Task: estimate the HSE result for the point defect Vac_As^{0} (site 4 of 4) in a sheet of GeAs2 (germanium diarsenide) (48-site supercell).
Answer: VBM depth below vacuum 5.51 eV

Task: estimate the DFT-LDA result for a 2D slab of triclinic ZnPS3 (space group P-1) (layer number N = 1).
Answer: VBM depth below vacuum 6.42 eV

Q: What does GGA-PBEsol give for the (100) triclinic LiCl2 surface (space group P-1) (thickness t = 7.0 Å)?
A: The EA is 4.33 eV.

Task: estimate the GGA-PBEsol result for the point defect Vac_O^{0} (site 4 of 4) in orthorhombic Eu3GaO6 (space group Cmc2_1) (40-site supercell).
Answer: mean outward displacement of first-shell atoms from the defect site 0.186 Å and largest host-atom relaxation distance 0.232 Å

Task: estimate the BEEF-vdW result for the point defect Cr_V in trigonal Ta6NbVC4 (space group P3m1) (1 in every 4 substituted) (remark: doubtful).
Answer: net spin magnetization integrated over the cell 0.959 μ_B and largest atomic spin magnetic moment 0.784 μ_B

Task: estimate the GGA-PBEsol result for rhombohedral Ba3Ca3AsP5 (space group R3).
Answer: K0 47 GPa

Task: estimate the rev-vdW-DF2 result for tetragonal Ca3Ag2Zn (space group P4/mmm).
Answer: density of states within about 0.2 eV of the Fermi energy 0.784 states/eV per atom

Task: estimate the revTPSS result for ZnSe (space group P42/mnm).
Answer: onset energy of strong light absorption (abs. coeff. 10/μm) 3.157 eV, refractive index at 193 nm 2.365 and absorption index k at 193 nm 2.002
As measured, ZnSe (F-43m) has a refractive index of 2.4 (mean value).